amorphous 5:1:3 indium-gallium-zinc oxide, Ga atom (neighbours O at 1.81, 1.82 and 1.85 Å; H at 1.65 Å; nearest metal Zn at 3.07 Å; 1.65 Å from the defect) at an O vacancy holding one H (charge +1; as H on metal; the missing O was bonded to 1 In, 1 Ga and 1 Zn; nearest metals Ga at 1.7 Å, Zn at 1.8 Å, In at 2.3 Å, Zn at 3.4 Å and In at 3.5 Å) | HSE06 ΔSCF on r2SCAN geometries (remark: not checked against measurements; a learned potential made the glass; without the cell's charged background, about 0.2 eV higher per unit of positive charge) | core-electron binding energy shift ΔCEBE of Ga 2p from the Ga mean in the defect-free film 0.27 eV
alpha-Al2O3 (R-3c), vanadium (V, which isn't a vacancy) on Al's site, charge +1, spin 1/2, about C1 symmetry, nucleus: O with 3 Al at 1.87 to 2.01 Å and 1 V at 1.88 Å, 1.88 Å from the atom with the most spin | HSE06 hybrid DFT | ¹⁷O HFC principal value A_ii (lowest in magnitude) 6.39 MHz | oxygen-17 hyperfine interaction tensor eigenvalue with the middle absolute value -9.75 MHz | largest-magnitude principal value of the ¹⁷O hyperfine tensor 10.3 MHz | core correction A_1c to the ¹⁷O Fermi-contact hyperfine coupling 1.26 MHz